{"compound": "bixbyite In2O3", "space_group": "Ia-3", "system": "C on O's site next to Ga on In's site, charge +4, C1 symmetry, local vibrational mode: the 2nd highest of 3 found about its light atoms", "method": "DFT-r2SCAN", "remark": "its lab check passed, but had no case like this; the defect has a further local mode, which wasn't calculated", "harmonic wavenumber [cm-1]": 1392, "harmonic wavenumber (¹³C in place of ¹²C at the defect's C) [cm-1]": 1361}
{"compound": "rutile tin dioxide", "space_group": "P4_2/mnm, No. 136", "system": "Mg_Sn center, net spin 2 μB at charge 0 and 1 μB at charge -1", "method": "DD-r²SCAN + one-dimensional multiphonon theory with HSE06 coupling", "remark": "the carrier changes its orbital on the way; from an extrapolated curve; near or past the s-wave limit, so it only shows fast capture; such values missed their lab check badly, and real capture can be far faster", "direct multiphonon capture cross-section at 300 K (hole capture at charge -1) [cm²]": 2.6e-13}
{"compound": "reaction CoCl2* + Si* → CoCl* + SiCl* on Co/Si-terminated CoSi(100) precovered with 13.7 Si per nm²", "system": "1.17 nm² cell", "method": "RPBE//rev-vdW-DF2", "remark": "it may split as it lands; the surface itself rearranges; the barrier may be too high, as the path starts above the reactants' lowest state; a lower path, on which other bonds change too, may exist; the path may rise further; the barrier may be too low, as DFT didn't follow the whole path; only an estimate, as no saddle converged", "activation barrier from the separately adsorbed reactants [eV]": 1.03}
{"compound": "cubic zinc-blende AlN with 12.5% of the cations substituted by Li and 25% by Si", "system": "stress-free, one quasi-random Al30Si12Li6N48 cell", "method": "HSE06 on r²SCAN+rVV10 geometries", "remark": "this method missed its lab check", "calculated band gap (counting any defect levels) [eV]": 2.2}